Boltzmann equation in PBEsol run on tetragonal CeThRh2Sb2 (P-4m2, tetragonal), temperature: 300 finished: mean lattice thermal conductivity in PBEsol at 300 K = 2.30 W/(m K)
r²SCAN run on monoclinic RbK(IO3)2 (Pm, monoclinic) finished: highest vibration at Γ, without the longitudinal shift = 797 cm⁻¹